Simulation summary

| Crystal | Space group | System | Method | Remark | Defect formation energy at mid-gap [eV] |
|---|---|---|---|---|---|
| NdEr3S6 | No. 11 | Mg(Er) defect, 2e site, x = 0.16, y = 0.25, z = 0.59, in the growth limit that most favours the defect | r²SCAN with HSE06 band edges | further charges may be stable | 0.38 |